Calculated properties

HSE06 run on N_O near the SiO2/Al0.25Ga0.75N heterointerface on the polar faces, 1.1 Å into the a-SiO2 layer from interface 1 with the (0001) metal face of Al0.25Ga0.75N, bonded to 1 Al and 1 Si (remark: one site in one model; this method missed its lab check) finished: transition level above valence band of Al0.25Ga0.75N (+2/+1) = 0.63 eV, transition level below conduction band of Al0.25Ga0.75N (+2/+1) = 3.09 eV, transition level above valence band of amorphous SiO2 (+2/+1) = 1.62 eV, transition level below conduction band of amorphous SiO2 (+2/+1) = 5.85 eV, transition level above valence band of Al0.25Ga0.75N (+1/0) = 1.67 eV, transition level below conduction band of Al0.25Ga0.75N (+1/0) = 2.05 eV
r²SCAN+rVV10 run on amorphous HfO2 with a surface OH density of 6.7 nm⁻², surface O atom (bonded to 3 Hf, and to Hf of the adsorbate; 2.6 Å below the adsorbate-free surface's top heavy atom) beside the adsorbed product of the step O-H* + O-Hf(NEtMe)3* → (O)2Hf(NEtMe)2* + HNEtMe (earlier: Hf(NEtMe)4 binds at O-H and loses NEtMe as HNEtMe), areal coverage of 0.84 per square nanometer (remark: one small patch, and a learned potential made the glass; the product may have lower forms) finished: shortest bond length O-Hf = 2.01 Å, longest bond length O-Hf = 2.24 Å, bond length O-Hf (to the adsorbate) = 2.21 Å
r²SCAN+rVV10 run on H-terminated Ge(111) (one H per surface Ge atom), etch step (*Ge)GeCl3 + H2O(g) → *GeH + GeCl3(OH)(g) (H2O breaking the last Ge-Ge back bond), in-plane cell area of 1.25 nm² finished: zero-point correction to the activation barrier (from the adsorbed state) = -0.10 eV, zero-point correction to the transition-state energy (relative to the separated reactants) = -0.06 eV, zero-point correction to the adsorption energy before reaction = 0.05 eV, zero-point correction to the reaction energy (from the separated reactants to the separated products) = -0.03 eV
r²SCAN+rVV10//rev-vdW-DF2 run on HF adsorbed on Ru/Si-terminated CsCl-type RuSi(110) precovered with 14.4 F per nm², 0.97 nm² cell (remark: the same calculation in rev-vdW-DF2 missed its lab check on clean surfaces; the surface itself rearranges; the layer rearranges into a lower form than its reference; an adsorbed state may be short-lived; the layer has a lower arrangement that the search missed; the search may have missed a lower arrangement of the layer; may include a further rebuilding of the surface; the layer is metastable; it binds differently on the clean surface) finished: change in adsorption energy from the clean surface (positive if weaker) = -0.30 eV
ωB97M-V/SMD//B3LYP-D4 run on the second transition state in the aqueous cleavage of the Si-Ge bond of SiH(GeH3)(OH)-GeH3 (a cluster model of SiGe) by F⁻ with NH4⁺, 3 further explicit waters, etchant at 1 mol/L, its parts already together, associative path; at this point: Si-Ge breaks finished: Si-Ge Wiberg bond order (bond to the leaving group) = 0.14, intrinsic atomic orbital charge on the central Si = 1.26 e, intrinsic atomic orbital charge on the leaving Ge = -0.39 e
PBEsol on HSE06 geometries run on diamond (carbon), substitutional Be atom next to a C vacancy, charge -2, spin 1, about C3v symmetry, nucleus: C with 4 C at 1.54 Å, 2.46 Å from the atom with the most spin, mean of 6 alike finished: isotropic ¹³C hyperfine coupling a = 11.0 MHz, axial ¹³C hyperfine coupling b (A∥ = a + 2b) = 1.70 MHz, net spin on the atom (in its Voronoi cell) = 0.026 electrons
r2SCAN run on amorphous GaZnO_x (Ga/Zn = 1/5), O atom (bonded to 4 Zn; to 3 Zn without the defect; 2.68 Å from the defect) at interstitial H (charge -1; as H on metal; nearest metals Zn at 1.7 Å, Zn at 1.7 Å, Zn at 2.2 Å, Zn at 2.8 Å and Zn at 3.4 Å) (remark: not checked against measurements; a learned potential made the glass; usually not the lowest form at this charge; without the cell's charged background, about 0.2 eV higher per unit of positive charge; with the core hole its sign may differ) finished: initial-state O 1s binding-energy shift (relative to its element's mean in the defect-free film) = -0.48 eV, initial-state O 1s binding-energy shift (relative to the same atom without the defect) = 0.00 eV
LAK on r²SCAN geometries run on amorphous In-Ga-Zn oxide (In:Ga:Zn = 1:4:1), In atom (neighbours O at 2.03, 2.09, 2.14, 2.24 and 2.46 Å; nearest metal Ga at 3.19 Å; 2.17 Å from the defect) at an O vacancy with one H 2.3 Å away (charge 0; as H on metal; the missing O was bonded to 1 In and 2 Ga; the metals nearest to the vacant site are Ga at 1.7 Å, Ga at 2.0 Å, In at 2.2 Å, Zn at 3.1 Å and Ga at 3.2 Å) (remark: not checked against measurements; a learned potential made the glass; the isotropic part lacks core polarization; this form is never the stable one in HSE06) finished: isotropic ¹¹⁵In hyperfine coupling = 152 MHz, principal ¹¹⁵In hyperfine value (smallest in size) = 144 MHz, principal ¹¹⁵In hyperfine value (middle in size) = 145 MHz, principal ¹¹⁵In hyperfine value (largest in size) = 166 MHz
PBEsol ΔSCF on r²SCAN+rVV10 geometries run on Rh(111) (clean surface), C atom (bonded to 2 H, N and C; one of 2 alike) of intact adsorbed HNEt2, areal coverage of 1.01 per square nanometer (remark: not checked against measurements) finished: core-level C 1s binding-energy shift (relative to C bonded to 2 H, N and C in gaseous HNEt2, after adding the adsorbate-free surface's work function) = -0.55 eV
harmonic transition-state theory on optB88-vdW//rev-vdW-DF2 run on the reaction CHC* → C2* + H* on Si-terminated NbSi2(10-12) precovered with 11.7 Si per nm², 1.53 nm² cell (remark: the same calculation in rev-vdW-DF2 missed its lab check on clean surfaces' barriers; the surface itself rearranges; the layer has a lower arrangement that the search missed; the barrier may be too high, as the path starts above the reactants' lowest state; a lower path, on which other bonds change too, may exist) finished: log10 of the forward rate constant in s⁻¹ (200 °C) = -6.4, log10 of the forward rate constant in s⁻¹ (300 °C) = -2.8, log10 of the forward rate constant in s⁻¹ (400 °C) = -0.3
rev-vdW-DF2 run on Al(CH3)3 on the Al-terminated (110) surface of D0₂₃ ZrAl3 (remark: this method missed its lab check on binding energies; some starts fell apart, so it may be short-lived) finished: harmonic free energy of adsorption at 10 Pa (200 °C) = 0.18 eV, harmonic free energy of adsorption at 10 Pa (300 °C) = 0.46 eV, harmonic free energy of adsorption at 10 Pa (400 °C) = 0.74 eV
r²SCAN-D4/SMD//B3LYP-D4 run on aqueous-phase scission of the germanium–silicon bond in Ge(SiH3)(OH)F-SiH3 (a molecular model for SiGe) by the F⁻ ion, 3 added explicit waters, c(etchant) = 1 mol/L, associative path instead of the lowest path located (remark: this method missed its lab check; rough, as a constrained structure stands in for a saddle; ωB97M-V's barriers for Ge and SiGe are far above those from measured etch rates) finished: Gibbs energy barrier at 25 °C (largest rise from the reactants or any minimum reached first) = 125.9 kJ/mol
r2SCAN run on Mo2C (Pbcn), Mg migration by the interstitial mechanism, axes a < c < b (remark: not checked against measurements) finished: migration barrier (along [001]) = 0.83 eV, migration barrier (in all three dimensions) = 1.75 eV, solution energy at the highest saddle (against bulk Mg) = 6.48 eV
r²SCAN on HSE06 geometries run on wurtzite AlN (P63mc), B on Al's site next to S on N's site, charge 0, spin 1/2, about Cs symmetry, nucleus: Al with 4 N at 1.87 to 1.93 Å, 3.09 Å from the atom with the most spin, mean of 2 alike (remark: this charge is never the stable one) finished: net spin on the atom (in its Voronoi cell) = 0.014 electrons
r²SCAN+rVV10 run on ferroelectric orthorhombic (Pca2_1) Hf0.5Zr0.5O2(111) sandwiched between short-circuited Ir(111) electrodes, 6 cation planes thick, ordered alloy, fcc Ir strained to fit the film, abrupt single-domain model, polarization counted from cubic fluorite, polarized from bottom to top, with one O vacancy just above cation plane 4 from the bottom (by its place in the cubic fluorite), on a site that is fourfold in the bulk, one per 45 Å², neutral cell, planes counted from the interface that the polarization points away from (remark: not checked against measurements) finished: defect-induced band shift relative to the Fermi level in cation plane 1 = -0.08 eV, defect-induced band shift relative to the Fermi level in cation plane 2 = -0.21 eV, defect-induced band shift relative to the Fermi level in cation plane 3 = -0.37 eV, defect-induced band shift relative to the Fermi level in cation plane 4 = -0.21 eV, defect-induced band shift relative to the Fermi level in cation plane 5 = -0.29 eV, defect-induced band shift relative to the Fermi level in cation plane 6 = -0.11 eV
r²SCAN+rVV10 run on hydroxylated (101) face of α-cristobalite SiO2 with 4.9 OH nm⁻² present as single silanols, gain peak (mostly the O-H stretch of weakly hydrogen-bonded OH bonded to Si) in the infrared difference spectrum (after less before, reacting groups only, field normal to the surface, 20 cm-1 line width) of the step O-H* + Ir(MeCp)(chd) → O-Ir(chd)* + MeCpH (chd = 1,3-cyclohexadiene), simulation cell of 1.6 nm² (remark: such values missed their lab check in r2SCAN+rVV10; the product may have lower forms) finished: harmonic wavenumber = 3793 cm-1